We ran r2SCAN+U on rhombohedral LaSc₇O₁₂ (R3, #146) (NSP calculation) and found that its volume is 11.9 Å³ per atom.
We ran r2SCAN+rVV10 on Th2SnN2 (I4/mmm) and found that its volume is 23.0 Å³ per atom.
When rhombohedral SnSb₂Te (R3m, #160) is calculated with r2SCAN+rVV10, the volume is 31.7 Å³ per atom.
When cubic BaLaAlTiO₆ (F4̄3m, #216) is calculated with r2SCAN+U, the volume is 11.8 Å³ per atom.